First-principles data

the aqueous equilibrium [Bi(SO4)(H2O)6]⁺ + SO4²⁻ ⇌ [Bi(SO4)2(H2O)6]⁻ (ligand, in any protonation state: sulfate) was studied in ωB97M-V/C-PCM//B3LYP-D4 with no outer waters (remark: the same calculation in ωB97M-V/SMD missed its lab check), where its base-10 logarithm of the binding constant K at 25 °C equals 21.0. Within HSE06 on r2SCAN geometries, an O atom (bonded to 2 In and 2 Zn; 3.52 Å from the defect) at interstitial H (charge +1; as a hydroxyl; nearest metals Zn at 2.3 Å, Zn at 2.3 Å, Zn at 2.6 Å, In at 2.6 Å and In at 2.8 Å) in a-InZnO (In:Zn = 1:1) (remark: such values missed their lab check; a learned potential made the glass; the sign means little, as η is near 1) is found to have a ¹⁷O NMR quadrupolar coupling parameter C_Q of -1.94 MHz. The Al solute atom at the (110) surface of W [Im-3m] (surface: vicinal (5 4 -1) (no reconstruction), step-edge direction: [1-11], terrace width: 11.6 Å, coverage: 1 Al per 8.2 Å of step) was studied in RPBE on rescaled PBEsol geometries (remark: the same calculation in r2SCAN+rVV10 missed its lab check), where its step binding energy (most stable step site vs. most stable terrace site, positive if the step is favored) equals 0.17 eV, its change in step energy per unit length on moving Al from the terrace to the step equals -20 meV/Å, its log₁₀ of the step/terrace Boltzmann population ratio per site at 25 °C (lowest-energy site of each, dilute limit) equals 2.8, its log₁₀ of the step/terrace Boltzmann population ratio per site at 200 °C (lowest-energy site of each, dilute limit) equals 1.8 and its log₁₀ of the step/terrace Boltzmann population ratio per site at 400 °C (lowest-energy site of each, dilute limit) equals 1.2. the gas-phase dissociative electron attachment e⁻ + SbMe2(NEtMe) → SbMe(NEtMe) + CH3⁻ was studied in CCSD(T)//ωB97X-D3(BJ) (remark: not checked against measurements), where its Eth (thermochemical, 0 K) equals 2.39 eV. A nearest-neighbor P_S–V_Mo pair in molybdenite (MoS2) [P6_3/mmc] (2H polytype, at the measured lattice, charge -3, atom: S with 1 P at 2.08 Å and 2 Mo at 2.42 Å, 1.9 Å from the defect) was studied in r2SCAN ΔSCF (remark: such values missed their lab check, which had only other elements; an unsure alignment), where its S 2p core-level binding energy shift from the defect-free crystal equals -0.71 eV and its initial-state S 2p binding-energy shift with respect to the pristine crystal equals -0.78 eV. Within r2SCAN, a Ga atom (bonded to 4 O; to 5 O without the defect; 3.16 Å from the defect) at interstitial H (charge +1; as a hydroxyl; nearest metals Ga at 2.3 Å, Ga at 2.5 Å, Ga at 2.5 Å, Ga at 2.7 Å and Ga at 3.2 Å) in a-InGaO (In:Ga = 1:5) (remark: not checked against measurements; a learned potential made the glass; without the cell's charged background, about 0.2 eV higher per unit of positive charge; with the core hole its sign may differ) is found to have an initial-state Ga 1s core-level binding energy shift relative to the Ga average in the defect-free film of -0.02 eV and an initial-state Ga 1s core-level binding energy shift relative to the same atom in the defect-free structure of 0.22 eV. Al(CH3)3/Al3Sc(111) (Al/Sc termination, Cp precoverage 3.0 nm⁻²) (surface cell area 2.03 nm²) was studied in optB88-vdW//rev-vdW-DF2 (remark: the same calculation in rev-vdW-DF2 missed its lab check on clean surfaces; the surface itself rearranges; may include a further rebuilding of the surface), where its chemisorption or physisorption energy (negative if bound) equals -0.70 eV. An O atom (neighbours Ga at 1.81 Å (which has 4 O), Zn at 1.95 Å (5 O), Zn at 2.06 Å (4 O); 2.44 Å from the defect) at an O vacancy with one H 2.9 Å away (charge -1; as H on metal; the missing O was bonded to 3 Ga; the metals nearest to the vacant site are Ga at 1.6 Å, Ga at 1.6 Å, Ga at 2.1 Å, Ga at 3.4 Å and Ga at 3.4 Å) in a-GaZnO (Ga:Zn = 5:1) was studied in r2SCAN (remark: such values missed their lab check; a learned potential made the glass; metals trap two of the electrons), where its ¹⁷O NMR quadrupolar coupling parameter C_Q equals 4.46 MHz and its ηQ equals 0.66. An F atom (in F2Ge; bonded to Ge; one of 2 alike) of the adsorbed product of the step O-H* + O-GeF3* → (O)2GeF2* + HF (earlier: GeF4 binds at O-H and loses F as HF) on amorphous SiO2 with 4.1 OH per nm² (coverage 0.69 per nm²) was studied in r2SCAN ΔSCF on r2SCAN+rVV10 geometries (remark: not checked against measurements; one small patch, and a learned potential made the glass; the surface is metastable, as it has a lower form; the product may have lower forms), where its F 1s core-level shift (CLS) from the line of F bound to Ge in gas-phase GeF4 equals -1.09 eV, its initial-state contribution to the fluorine 1s chemical shift from fluorine bonded to germanium in GeF4 vapour equals -0.21 eV and its screening contribution to the F 1s binding energy shift with respect to F bound to Ge in gaseous GeF4 equals -0.88 eV. CHC(O)CO adsorbed on Ir(100) was studied in r2SCAN+rVV10//rev-vdW-DF2 (remark: the same calculation in rev-vdW-DF2 missed its lab check), where its energy of formation from CH4(g), H2O(g) and H2(g) equals 4.27 eV. Within ωB97M-V/SMD//B3LYP-D4, W-O bond breaking by HF2⁻(aq) in WO3 modeled as a WO2(OH)-OWO2OH cluster (6 additional explicit waters, etchant concentration 1 mol/L, via initial coordination of the entering group to the metal) (remark: this method missed its lab check; the metal has fewer neighbors than in many solids, so may react far more easily than its film; the metal may hold too few waters; ωB97M-V's barriers on metals are below measured ones; forms with a further bridge, which can be much lower, were left out) is found to have a gas-phase electronic energy component of the Gibbs free energy of activation at 25 °C of 111.8 kJ mol⁻¹, a continuum solvation contribution to the Gibbs energy of activation at 25 °C of -51.2 kJ mol⁻¹, a ZPE part of the Gibbs barrier (25 °C) of -7.5 kJ mol⁻¹, a thermal enthalpy contribution to the Gibbs free energy of activation at 25 °C of 2.9 kJ mol⁻¹ and an entropic barrier −TΔS‡ at 25 °C of -6.8 kJ mol⁻¹. Within PBEsol, ZrO2:(Sr,Ta) in the polar Pca2₁ phase, on 6.25% and 12.5% of cation sites respectively (0 GPa, Zr26Ta4Sr2O64 quasirandom supercell, single configuration, single domain, 1-axis on the long axis, 3-axis on the polarization vector as defined from cubic fluorite) (remark: not checked against measurements) is found to have a piezoelectric strain constant d33 of -0.9 pm/V, a piezoelectric strain constant d31 of -4.2 pm/V, a piezoelectric strain constant d32 of -3.8 pm/V, a piezoelectric strain constant d15 of -2.2 pm/V, a piezoelectric strain constant d24 of 14.2 pm/V and an effective thin-film piezoelectric constant d33,f, clamped in plane, along c of -3.38 pm/V.